Relaxed structures from a DFT study of interstitial N at the coincidence interface of Al3Sc(111) with N-terminated wurtzite AlN(000-1)

They can include metastable forms and reference structures, such as a clean host or a free molecule. Learned potentials proposed many of the starting structures, and made any amorphous part.

A slab (Al133N53Sc27, net moment 3.5 μB), relaxed in r2SCAN with the first 42 atoms held:
213
Lattice="11.5584 0 0 -5.7792 10.0099 0 0 0 37.7" pbc="T T F"
N 8.093 0.797 13.529
N -0.288 1.554 13.53
Al 9.463 2.091 13.466
N 9.018 3.924 13.533
N 5.02 0.044 13.587
N 2.839 2.342 13.647
N 5.932 3.157 13.574
N 0.586 4.606 13.583
N 3.678 5.422 13.57
N 6.767 6.238 13.65
N -1.651 6.96 13.588
N 1.432 7.695 13.643
N 4.521 8.515 13.576
N -3.883 9.276 13.588
Al 3.24 0.523 14.183
Al 6.345 1.363 14.18
Al 1.031 2.829 14.208
Al 4.173 3.673 14.19
Al 7.252 4.425 14.202
Al -1.172 5.153 14.186
Al 1.919 5.875 14.188
Al 4.947 6.727 14.184
Al -3.413 7.491 14.183
Al -0.34 8.261 14.179
Al 2.761 9.023 14.195
Al 5.872 9.765 14.184
Al -2.12 7.066 16.731
Al -3.563 9.593 16.725
Al -0.656 9.577 16.728
Al 6.552 2.018 16.8
Al 0.74 2.106 16.828
Sc 3.612 2.074 16.824
Al 5.075 4.538 16.765
Al 7.989 4.525 16.83
Al -0.712 4.599 16.801
Al 2.209 4.629 16.763
Sc 6.587 7.032 16.822
Sc 0.801 7.121 16.827
Al 3.72 7.064 16.758
Al 2.271 9.589 16.826
Al 5.16 9.605 16.795
Sc 9.444 2.069 16.915
N 2.774 9.377 4.195
N 2.699 9.616 5.262
N 3.254 0.562 6.545
N 6.301 1.342 6.471
N 1.895 5.874 6.484
N 5.025 6.655 6.457
N -0.381 8.252 6.468
N -5.629 9.81 6.509
N 1.009 2.829 6.593
N 4.117 3.643 6.552
N 7.265 4.363 6.639
N -1.189 5.194 6.637
N -3.478 7.476 6.555
Al 5.071 0.018 6.834
N 9.497 2.135 6.812
Al 0.577 4.6 6.838
Al 3.654 5.486 6.837
Al 6.752 6.106 6.841
Al 8.002 1.143 6.92
Al -0.278 1.56 6.88
Al 2.745 2.368 6.876
Al 5.926 3.116 6.851
Al 9.034 3.954 6.908
Al -1.66 6.97 6.862
Al 1.112 7.4 6.925
Al 4.987 8.361 6.934
Al -3.896 9.315 6.866
N 1.455 7.737 8.749
N 4.98 0.037 8.804
N 8.095 0.744 8.784
N 2.836 2.327 8.812
N 5.869 3.117 8.822
N 0.583 4.654 8.848
N 3.691 5.393 8.816
N 6.795 6.25 8.812
N -1.683 6.99 8.83
N 4.526 8.497 8.753
N -3.851 9.271 8.809
N -0.289 1.553 8.935
Al 9.488 2.084 8.904
N 9.021 3.897 8.973
Al 6.295 1.32 9.223
Al 1.042 2.864 9.205
Al 7.215 4.422 9.169
Al -1.185 5.19 9.22
Al 1.919 5.912 9.23
Al 5.004 6.682 9.239
Al -0.347 8.27 9.234
Al 5.909 9.772 9.235
Al 3.242 0.546 9.298
Al 4.129 3.621 9.3
Al -3.432 7.481 9.305
Al 2.77 8.986 9.27
N 3.23 0.545 11.22
N 6.325 1.326 11.159
N 1.066 2.856 11.177
N 4.124 3.627 11.218
N 7.2 4.441 11.162
N -1.174 5.2 11.18
N 1.907 5.945 11.181
N 5.002 6.716 11.181
N -3.432 7.479 11.226
N -0.312 8.255 11.185
N 2.767 8.984 11.175
N 5.906 9.732 11.166
N 9.451 2.072 11.427
Al -0.263 1.552 11.515
Al 9.001 3.944 11.48
Al 8.073 0.765 11.587
Al 5.916 3.139 11.64
Al 0.582 4.64 11.631
Al 3.676 5.426 11.645
Al 5.015 0.037 11.653
Al 2.812 2.346 11.684
Al 6.774 6.212 11.663
Al -1.644 6.963 11.651
Al 1.44 7.705 11.676
Al 4.553 8.496 11.662
Al -3.882 9.267 11.669
Sc 0.806 0.428 19.222
Al 3.676 0.388 19.168
Sc 6.567 0.366 19.219
Al 9.471 0.384 19.202
Al -0.662 2.931 19.205
Al 2.207 2.933 19.17
Al 5.119 2.895 19.151
Al 7.976 2.896 19.205
Sc -2.147 5.418 19.225
Al 0.766 5.408 19.151
Sc 3.67 5.41 19.224
Al 6.544 5.381 19.172
Al -3.547 7.925 19.17
Al -0.683 7.911 19.166
Al 2.255 7.908 19.17
Al 5.122 7.922 19.151
Al 5.113 1.232 21.549
Sc 0.782 3.752 21.55
Sc -2.106 8.744 21.549
Al -0.653 1.238 21.567
Al 2.225 1.242 21.557
Al 8.005 1.232 21.564
Al -2.115 3.747 21.57
Al 3.667 3.744 21.557
Sc 6.548 3.732 21.557
Al -3.56 6.24 21.564
Al -0.671 6.243 21.554
Al 2.234 6.241 21.557
Al 5.117 6.239 21.563
Al -4.993 8.747 21.56
Al 0.784 8.739 21.552
Sc 3.677 8.739 21.551
Al 0.78 2.071 23.92
Sc 3.671 2.074 23.915
Al 6.564 2.08 23.931
Sc 9.452 2.073 23.934
Al -0.664 4.571 23.931
Al 2.229 4.577 23.922
Al 5.114 4.577 23.922
Al 8.003 4.571 23.93
Al -2.111 7.07 23.918
Sc 0.784 7.076 23.911
Al 3.68 7.07 23.915
Sc 6.564 7.073 23.942
Al -3.557 9.577 23.91
Al -0.659 9.583 23.912
Al 2.231 9.582 23.923
Al 5.12 9.58 23.918
Sc 0.781 0.395 26.278
Al 3.666 0.386 26.254
Sc 6.569 0.418 26.253
Al 9.463 0.416 26.311
Al -0.681 2.895 26.318
Al 2.234 2.894 26.289
Al 5.126 2.93 26.283
Al 8.002 2.916 26.326
Sc -2.106 5.402 26.288
Al 0.786 5.419 26.278
Sc 3.675 5.413 26.297
Al 6.568 5.381 26.317
Al -3.541 7.906 26.307
Al -0.671 7.915 26.257
Al 2.243 7.915 26.265
Al 5.121 7.911 26.305
Al 4.998 1.309 28.487
Al 0.79 8.654 28.481
Sc 0.795 3.745 28.6
Al -0.645 6.255 28.639
Al 2.194 1.215 28.686
Al 8.142 1.333 28.684
Al 3.662 3.787 28.709
Al -3.539 6.205 28.68
Al 2.247 6.24 28.684
Al 5.109 6.224 28.693
Al -4.975 8.746 28.669
Sc 3.659 8.747 28.654
Sc -2.056 8.77 28.683
Al -0.659 1.233 28.785
Al -2.08 3.737 28.8
Sc 6.536 3.711 28.788
Al 6.391 0.341 30.502
Sc 3.807 1.999 30.959
Al -0.468 4.676 31.025
Al -2.127 6.826 30.953
Al 3.698 7.024 31.029
Sc 6.578 6.995 31.009
Sc 0.782 7.275 30.951
Al 5.254 9.57 30.976
Al 0.847 2.033 31.054
Al 4.91 4.647 31.139
Al -3.65 9.583 31.084
Al 2.224 4.589 31.156

A slab (Al133N52Sc27, net moment 6.4 μB), relaxed in r2SCAN with the first 42 atoms held:
212
Lattice="11.5584 0 0 -5.7792 10.0099 0 0 0 37.7" pbc="T T F"
N 8.093 0.797 13.529
N -0.288 1.554 13.53
Al 9.463 2.091 13.466
N 9.018 3.924 13.533
N 5.02 0.044 13.587
N 2.839 2.342 13.647
N 5.932 3.157 13.574
N 0.586 4.606 13.583
N 3.678 5.422 13.57
N 6.767 6.238 13.65
N -1.651 6.96 13.588
N 1.432 7.695 13.643
N 4.521 8.515 13.576
N -3.883 9.276 13.588
Al 3.24 0.523 14.183
Al 6.345 1.363 14.18
Al 1.031 2.829 14.208
Al 4.173 3.673 14.19
Al 7.252 4.425 14.202
Al -1.172 5.153 14.186
Al 1.919 5.875 14.188
Al 4.947 6.727 14.184
Al -3.413 7.491 14.183
Al -0.34 8.261 14.179
Al 2.761 9.023 14.195
Al 5.872 9.765 14.184
Al -2.12 7.066 16.731
Al -3.563 9.593 16.725
Al -0.656 9.577 16.728
Al 6.552 2.018 16.8
Al 0.74 2.106 16.828
Sc 3.612 2.074 16.824
Al 5.075 4.538 16.765
Al 7.989 4.525 16.83
Al -0.712 4.599 16.801
Al 2.209 4.629 16.763
Sc 6.587 7.032 16.822
Sc 0.801 7.121 16.827
Al 3.72 7.064 16.758
Al 2.271 9.589 16.826
Al 5.16 9.605 16.795
Sc 9.444 2.069 16.915
N 3.241 0.545 6.543
N 4.129 3.634 6.544
N 1.897 5.931 6.53
N 5.01 6.714 6.53
N -3.44 7.478 6.54
N -0.322 8.252 6.514
N 6.352 1.319 6.574
N 1.006 2.846 6.583
N 7.24 4.399 6.551
N -1.209 5.169 6.563
N 2.784 9.014 6.563
N 5.894 9.799 6.607
Al 5.073 0.016 6.84
N 9.462 2.089 6.813
Al 5.96 3.102 6.846
Al 6.759 6.149 6.84
Al 1.404 7.705 6.838
Al 8.091 0.829 6.88
Al -0.293 1.568 6.858
Al 2.742 2.359 6.865
Al 8.966 3.885 6.874
Al 0.61 4.618 6.853
Al 3.67 5.471 6.855
Al -1.615 7.012 6.861
Al 4.612 8.508 6.857
Al -3.934 9.293 6.874
N 4.979 0.033 8.812
Al 9.466 2.088 8.832
N 2.835 2.332 8.801
N 5.88 3.141 8.814
N 0.554 4.681 8.811
N 3.678 5.402 8.811
N 6.79 6.246 8.8
N -1.675 6.953 8.802
N 1.461 7.733 8.801
N 4.524 8.487 8.816
N -3.836 9.263 8.811
N 8.108 0.766 8.893
N 9.023 3.93 8.887
N -0.301 1.573 8.959
Al 6.314 1.328 9.19
Al 1.035 2.871 9.188
Al 7.219 4.434 9.196
Al 1.898 5.943 9.239
Al 5.003 6.709 9.239
Al -0.326 8.252 9.202
Al 5.899 9.762 9.174
Al 3.243 0.546 9.295
Al 4.131 3.624 9.292
Al -1.197 5.184 9.292
Al -3.43 7.478 9.293
Al 2.775 8.991 9.295
N 3.226 0.551 11.218
N 6.31 1.336 11.156
N 1.067 2.872 11.162
N 4.125 3.631 11.21
N 7.212 4.442 11.164
N -1.181 5.194 11.201
N 1.901 5.936 11.187
N 5.006 6.707 11.187
N -3.429 7.475 11.216
N -0.323 8.25 11.177
N 2.765 8.982 11.21
N 5.909 9.737 11.151
Al 8.073 0.779 11.544
Al -0.273 1.556 11.466
N 9.449 2.096 11.456
Al 5.014 0.04 11.64
Al 5.913 3.134 11.638
Al 8.997 3.945 11.552
Al 3.676 5.427 11.647
Al 4.556 8.502 11.646
Al 2.81 2.35 11.678
Al 0.587 4.637 11.652
Al 6.773 6.215 11.667
Al -1.646 6.973 11.662
Al 1.436 7.71 11.665
Al -3.889 9.272 11.657
Sc 0.806 0.429 19.223
Al 3.676 0.388 19.168
Sc 6.567 0.367 19.22
Al 9.471 0.384 19.203
Al -0.662 2.932 19.206
Al 2.207 2.934 19.171
Al 5.119 2.895 19.151
Al 7.976 2.897 19.205
Sc -2.148 5.419 19.225
Al 0.766 5.408 19.151
Sc 3.67 5.41 19.225
Al 6.543 5.381 19.173
Al -3.547 7.926 19.17
Al -0.683 7.912 19.167
Al 2.255 7.909 19.17
Al 5.121 7.923 19.151
Al 5.113 1.232 21.55
Sc -2.107 8.744 21.55
Al -0.654 1.238 21.568
Al 2.225 1.242 21.558
Al 8.005 1.233 21.564
Al -2.115 3.748 21.57
Al 3.666 3.745 21.557
Sc 6.548 3.733 21.557
Sc 0.782 3.752 21.55
Al -3.56 6.241 21.564
Al -0.671 6.244 21.554
Al 2.234 6.241 21.558
Al 5.117 6.24 21.564
Al -4.993 8.748 21.56
Al 0.784 8.74 21.552
Sc 3.677 8.739 21.552
Al 0.779 2.071 23.921
Sc 3.671 2.074 23.916
Al 6.564 2.081 23.932
Sc 9.452 2.074 23.934
Al -0.664 4.571 23.932
Al 2.229 4.577 23.922
Al 5.114 4.578 23.923
Al 8.003 4.572 23.93
Al -2.111 7.071 23.918
Sc 0.784 7.077 23.912
Al 3.679 7.07 23.916
Sc 6.564 7.073 23.943
Al -3.557 9.578 23.91
Al -0.659 9.583 23.913
Al 2.231 9.583 23.923
Al 5.12 9.581 23.919
Sc 0.781 0.395 26.278
Al 3.665 0.387 26.255
Sc 6.569 0.419 26.254
Al 9.463 0.417 26.311
Al -0.681 2.895 26.319
Al 2.234 2.894 26.29
Al 5.125 2.93 26.283
Al 8.002 2.917 26.327
Sc -2.106 5.403 26.289
Al 0.786 5.419 26.279
Sc 3.675 5.414 26.298
Al 6.568 5.382 26.317
Al -3.541 7.906 26.307
Al -0.671 7.915 26.257
Al 2.243 7.915 26.265
Al 5.121 7.912 26.305
Al 4.998 1.309 28.487
Al 0.79 8.654 28.481
Sc 0.794 3.745 28.601
Al -0.645 6.256 28.639
Al 2.194 1.215 28.687
Al 8.142 1.334 28.684
Al 3.662 3.787 28.709
Al -3.539 6.205 28.681
Al 2.246 6.241 28.685
Al 5.109 6.225 28.694
Al -4.976 8.747 28.669
Sc 3.659 8.747 28.655
Sc -2.056 8.771 28.683
Al -0.659 1.234 28.786
Al -2.08 3.738 28.801
Sc 6.536 3.712 28.788
Al 6.393 0.342 30.503
Sc 3.807 2 30.959
Al -0.469 4.678 31.025
Al -2.127 6.829 30.954
Al 3.699 7.025 31.029
Sc 6.578 6.995 31.009
Sc 0.783 7.276 30.951
Al 5.255 9.571 30.977
Al 0.848 2.033 31.054
Al 4.909 4.648 31.14
Al -3.649 9.582 31.084
Al 2.224 4.589 31.156

A slab (Al133N53Sc27, net moment 6.4 μB), relaxed in r2SCAN with the first 42 atoms held:
213
Lattice="11.5584 0 0 -5.7792 10.0099 0 0 0 37.7" pbc="T T F"
N 8.093 0.797 13.529
N -0.288 1.554 13.53
Al 9.463 2.091 13.466
N 9.018 3.924 13.533
N 5.02 0.044 13.587
N 2.839 2.342 13.647
N 5.932 3.157 13.574
N 0.586 4.606 13.583
N 3.678 5.422 13.57
N 6.767 6.238 13.65
N -1.651 6.96 13.588
N 1.432 7.695 13.643
N 4.521 8.515 13.576
N -3.883 9.276 13.588
Al 3.24 0.523 14.183
Al 6.345 1.363 14.18
Al 1.031 2.829 14.208
Al 4.173 3.673 14.19
Al 7.252 4.425 14.202
Al -1.172 5.153 14.186
Al 1.919 5.875 14.188
Al 4.947 6.727 14.184
Al -3.413 7.491 14.183
Al -0.34 8.261 14.179
Al 2.761 9.023 14.195
Al 5.872 9.765 14.184
Al -2.12 7.066 16.731
Al -3.563 9.593 16.725
Al -0.656 9.577 16.728
Al 6.552 2.018 16.8
Al 0.74 2.106 16.828
Sc 3.612 2.074 16.824
Al 5.075 4.538 16.765
Al 7.989 4.525 16.83
Al -0.712 4.599 16.801
Al 2.209 4.629 16.763
Sc 6.587 7.032 16.822
Sc 0.801 7.121 16.827
Al 3.72 7.064 16.758
Al 2.271 9.589 16.826
Al 5.16 9.605 16.795
Sc 9.444 2.069 16.915
N 3.24 0.551 6.542
N 4.124 3.631 6.535
N 1.892 5.927 6.54
N 5.008 6.716 6.501
N -3.433 7.481 6.543
N -0.328 8.248 6.52
N 6.351 1.312 6.553
N 0.997 2.846 6.592
N 7.237 4.399 6.554
N -1.214 5.17 6.566
N 2.786 9.017 6.559
N 5.895 9.795 6.618
Al 5.069 0.016 6.836
N 9.461 2.09 6.814
Al -1.601 6.952 6.843
Al 4.615 8.488 6.845
Al 8.087 0.833 6.873
Al -0.297 1.562 6.86
Al 2.733 2.362 6.864
Al 5.918 3.054 6.857
Al 9.06 3.909 6.875
Al 0.518 4.605 6.85
Al 3.72 5.474 6.853
Al 6.728 6.217 6.852
Al 1.393 7.745 6.859
Al -3.928 9.295 6.878
N 4.981 0.037 8.81
Al 9.452 2.083 8.833
N 2.843 2.329 8.799
N 5.895 3.166 8.798
N 0.59 4.684 8.816
N 3.657 5.402 8.8
N 6.806 6.215 8.793
N -1.682 6.985 8.815
N 1.465 7.715 8.797
N 4.522 8.494 8.816
N -3.842 9.263 8.816
N 8.103 0.757 8.889
N 8.975 3.917 8.889
N -0.308 1.581 8.968
Al 6.318 1.326 9.183
Al 1.042 2.875 9.185
Al -1.202 5.192 9.195
Al 5 6.709 9.203
Al -0.334 8.254 9.205
Al 5.893 9.766 9.171
Al 3.244 0.541 9.296
Al 4.125 3.63 9.287
Al 7.218 4.434 9.291
Al 1.899 5.936 9.292
Al -3.424 7.479 9.296
Al 2.778 8.988 9.296
N 6.309 1.343 11.149
N 3.227 0.55 11.218
N 1.07 2.87 11.162
N 4.128 3.632 11.204
N 7.208 4.443 11.203
N -1.182 5.19 11.159
N 1.904 5.94 11.21
N 5.007 6.704 11.169
N -3.436 7.475 11.219
N -0.318 8.253 11.18
N 2.762 8.981 11.21
N 5.908 9.738 11.151
Al 8.073 0.78 11.544
Al -0.274 1.557 11.458
N 9.448 2.096 11.456
Al 5.014 0.041 11.64
Al 9.009 3.948 11.551
Al 0.578 4.636 11.643
Al -1.644 6.965 11.643
Al 4.556 8.501 11.639
Al 2.809 2.349 11.678
Al 5.908 3.131 11.657
Al 3.682 5.429 11.652
Al 6.768 6.224 11.681
Al 1.435 7.714 11.679
Al -3.891 9.273 11.656
Al 5.122 7.923 19.149
Sc 0.807 0.429 19.225
Al 3.677 0.388 19.169
Sc 6.567 0.365 19.223
Al 9.47 0.382 19.201
Al -0.66 2.933 19.201
Al 2.208 2.934 19.17
Al 5.119 2.894 19.151
Al 7.974 2.896 19.202
Sc -2.147 5.42 19.227
Al 0.766 5.409 19.151
Sc 3.669 5.41 19.227
Al 6.543 5.38 19.169
Al -3.546 7.925 19.168
Al -0.682 7.91 19.169
Al 2.256 7.909 19.171
Sc 0.783 3.752 21.547
Sc -2.107 8.745 21.549
Al -0.652 1.239 21.564
Al 2.229 1.242 21.558
Al 5.115 1.228 21.554
Al 8.003 1.228 21.563
Al -2.113 3.749 21.565
Al 3.667 3.746 21.558
Sc 6.549 3.734 21.551
Al -3.558 6.243 21.56
Al -0.668 6.247 21.561
Al 2.231 6.243 21.564
Al 5.113 6.238 21.562
Al -4.991 8.747 21.557
Al 0.784 8.739 21.566
Sc 3.68 8.738 21.55
Al 0.781 2.073 23.921
Sc 3.669 2.072 23.916
Al 6.563 2.069 23.924
Sc 9.456 2.069 23.91
Al -0.661 4.574 23.927
Al 2.226 4.572 23.926
Al 5.112 4.576 23.92
Al 8.013 4.574 23.919
Al -2.102 7.083 23.931
Sc 0.781 7.075 23.938
Al 3.67 7.072 23.925
Sc 6.563 7.079 23.921
Al -3.546 9.577 23.926
Al -0.664 9.579 23.933
Al 2.226 9.577 23.932
Al 5.118 9.578 23.917
Sc 0.771 0.392 26.286
Al 3.659 0.421 26.301
Sc 6.552 0.433 26.297
Al 9.446 0.4 26.288
Al -0.67 2.895 26.286
Al 2.22 2.877 26.279
Al 5.105 2.896 26.261
Al 8.029 2.9 26.263
Sc -2.092 5.403 26.299
Al 0.783 5.396 26.296
Sc 3.677 5.392 26.312
Al 6.58 5.413 26.256
Al -3.532 7.918 26.295
Al -0.656 7.936 26.324
Al 2.208 7.916 26.302
Al 5.113 7.907 26.278
Sc 0.781 3.727 28.62
Sc 6.575 3.732 28.583
Al 5.111 6.23 28.639
Sc 3.659 8.701 28.624
Al 2.139 1.195 28.688
Al 8.096 1.242 28.654
Al 5.157 1.253 28.727
Al 3.624 3.737 28.675
Al -3.507 6.23 28.662
Al -0.687 6.237 28.696
Al 2.242 6.224 28.699
Al -4.999 8.731 28.664
Sc -2.085 8.787 28.723
Al 0.798 8.825 28.735
Al 10.842 1.216 28.763
Al -2.096 3.681 28.788
N 4.997 2.89 29.834
Sc 3.553 2.02 31.014
Al 5.162 4.465 31.042
Al 8.095 4.607 30.98
Al 3.689 6.867 31.012
Sc 6.543 6.975 30.975
Sc 0.781 7.092 30.98
Al 5.148 9.518 30.963
Al 0.638 2.013 31.057
Al -0.674 4.563 31.084
Al -2.127 6.916 31.097
Al -3.763 9.567 31.105
Al 2.151 4.549 31.246

A slab (Al133N52Sc27, net moment 6.4 μB), relaxed in r2SCAN with the first 42 atoms held:
212
Lattice="11.5584 0 0 -5.7792 10.0099 0 0 0 37.7" pbc="T T F"
N 8.093 0.797 13.529
N -0.288 1.554 13.53
Al 9.463 2.091 13.466
N 9.018 3.924 13.533
N 5.02 0.044 13.587
N 2.839 2.342 13.647
N 5.932 3.157 13.574
N 0.586 4.606 13.583
N 3.678 5.422 13.57
N 6.767 6.238 13.65
N -1.651 6.96 13.588
N 1.432 7.695 13.643
N 4.521 8.515 13.576
N -3.883 9.276 13.588
Al 3.24 0.523 14.183
Al 6.345 1.363 14.18
Al 1.031 2.829 14.208
Al 4.173 3.673 14.19
Al 7.252 4.425 14.202
Al -1.172 5.153 14.186
Al 1.919 5.875 14.188
Al 4.947 6.727 14.184
Al -3.413 7.491 14.183
Al -0.34 8.261 14.179
Al 2.761 9.023 14.195
Al 5.872 9.765 14.184
Al -2.12 7.066 16.731
Al -3.563 9.593 16.725
Al -0.656 9.577 16.728
Al 6.552 2.018 16.8
Al 0.74 2.106 16.828
Sc 3.612 2.074 16.824
Al 5.075 4.538 16.765
Al 7.989 4.525 16.83
Al -0.712 4.599 16.801
Al 2.209 4.629 16.763
Sc 6.587 7.032 16.822
Sc 0.801 7.121 16.827
Al 3.72 7.064 16.758
Al 2.271 9.589 16.826
Al 5.16 9.605 16.795
Sc 9.444 2.069 16.915
N 3.24 0.551 6.542
N 4.123 3.632 6.535
N 1.892 5.927 6.54
N 5.008 6.716 6.5
N -3.433 7.481 6.542
N -0.329 8.249 6.521
N 6.351 1.312 6.552
N 0.997 2.846 6.592
N 7.237 4.399 6.555
N -1.214 5.171 6.565
N 2.785 9.017 6.561
N 5.894 9.795 6.618
Al 5.069 0.016 6.836
N 9.461 2.09 6.815
Al 0.518 4.604 6.85
Al -1.602 6.952 6.843
Al 4.615 8.488 6.846
Al 8.087 0.833 6.874
Al -0.297 1.563 6.861
Al 2.733 2.363 6.864
Al 5.917 3.053 6.858
Al 9.06 3.909 6.875
Al 3.72 5.474 6.853
Al 6.728 6.217 6.851
Al 1.393 7.745 6.859
Al -3.928 9.295 6.878
N 4.981 0.037 8.81
Al 9.451 2.083 8.833
N 2.843 2.329 8.799
N 5.895 3.166 8.798
N 0.59 4.685 8.816
N 3.656 5.402 8.8
N 6.805 6.215 8.793
N -1.682 6.985 8.814
N 1.464 7.715 8.797
N 4.522 8.493 8.817
N -3.842 9.263 8.816
N 8.103 0.757 8.889
N 8.976 3.917 8.888
N -0.309 1.581 8.969
Al 6.318 1.327 9.184
Al 1.042 2.875 9.185
Al -1.202 5.192 9.196
Al 5 6.709 9.204
Al -0.335 8.254 9.206
Al 5.893 9.766 9.171
Al 3.244 0.542 9.296
Al 4.125 3.63 9.287
Al 7.218 4.434 9.29
Al 1.899 5.936 9.292
Al -3.425 7.479 9.295
Al 2.778 8.988 9.295
N 6.309 1.343 11.149
N 3.227 0.55 11.218
N 1.07 2.871 11.162
N 4.128 3.632 11.204
N 7.208 4.443 11.202
N -1.182 5.19 11.159
N 1.904 5.94 11.21
N 5.007 6.704 11.17
N -3.436 7.475 11.219
N -0.318 8.253 11.18
N 2.762 8.982 11.209
N 5.908 9.738 11.151
Al 8.073 0.78 11.544
Al -0.274 1.557 11.455
N 9.447 2.096 11.456
Al 5.014 0.041 11.64
Al 9.009 3.947 11.552
Al 0.578 4.636 11.643
Al -1.644 6.965 11.643
Al 4.556 8.501 11.639
Al 2.809 2.349 11.678
Al 5.908 3.131 11.657
Al 3.682 5.429 11.652
Al 6.768 6.224 11.681
Al 1.435 7.714 11.679
Al -3.892 9.273 11.657
Al 0.765 5.408 19.149
Sc 0.806 0.429 19.225
Al 3.675 0.388 19.167
Sc 6.566 0.367 19.219
Al 9.47 0.382 19.202
Al -0.661 2.933 19.203
Al 2.207 2.933 19.169
Al 5.119 2.894 19.152
Al 7.974 2.897 19.203
Sc -2.148 5.419 19.226
Sc 3.669 5.409 19.225
Al 6.543 5.382 19.171
Al -3.548 7.925 19.17
Al -0.684 7.911 19.168
Al 2.255 7.909 19.171
Al 5.122 7.923 19.151
Sc 0.782 3.752 21.547
Sc -2.11 8.745 21.548
Al -0.654 1.239 21.569
Al 2.228 1.242 21.558
Al 5.114 1.23 21.553
Al 8.003 1.23 21.565
Al -2.115 3.749 21.57
Al 3.666 3.744 21.558
Sc 6.548 3.735 21.552
Al -3.559 6.242 21.562
Al -0.67 6.246 21.556
Al 2.23 6.242 21.558
Al 5.114 6.239 21.563
Al -4.993 8.748 21.56
Al 0.782 8.74 21.557
Sc 3.679 8.738 21.552
Al 0.78 2.075 23.925
Sc 3.669 2.073 23.917
Al 6.559 2.071 23.923
Sc 9.45 2.072 23.927
Al -0.663 4.573 23.927
Al 2.224 4.574 23.922
Al 5.111 4.573 23.923
Al 8.006 4.571 23.925
Al -2.107 7.077 23.924
Sc 0.782 7.076 23.917
Al 3.67 7.075 23.923
Sc 6.56 7.076 23.931
Al -3.552 9.581 23.925
Al -0.667 9.576 23.92
Al 2.227 9.577 23.922
Al 5.115 9.581 23.927
Sc 0.774 0.406 26.295
Al 3.676 0.405 26.294
Sc 6.562 0.404 26.253
Al 9.444 0.413 26.308
Al -0.665 2.905 26.292
Al 2.224 2.901 26.281
Al 5.108 2.893 26.292
Al 8.011 2.895 26.308
Sc -2.107 5.4 26.294
Al 0.776 5.41 26.281
Sc 3.671 5.408 26.292
Al 6.567 5.402 26.289
Al -3.54 7.917 26.294
Al -0.659 7.915 26.295
Al 2.212 7.911 26.292
Al 5.115 7.917 26.291
Sc 0.797 3.747 28.617
Sc 6.542 3.729 28.639
Sc 3.654 8.732 28.64
Al 2.203 1.216 28.687
Al 5.16 1.218 28.667
Al 8.014 1.242 28.724
Al 3.679 3.761 28.681
Al -3.534 6.231 28.656
Al -0.691 6.232 28.685
Al 2.247 6.24 28.68
Al 5.1 6.232 28.665
Al -4.997 8.764 28.656
Sc -2.091 8.753 28.703
Al 0.788 8.792 28.666
Al -0.718 1.252 28.793
Al -2.121 3.685 28.793
Sc 3.707 2.056 30.959
Al 8.06 4.637 30.964
Sc 0.786 7.117 30.959
Sc 6.568 7.079 30.977
Al 5.201 9.588 30.965
Al 0.785 2.074 31.068
Al -0.656 4.575 31.07
Al 5.042 4.641 31.064
Al -2.107 6.909 31.09
Al 3.693 6.98 31.061
Al -3.696 9.659 31.093
Al 2.206 4.565 31.201
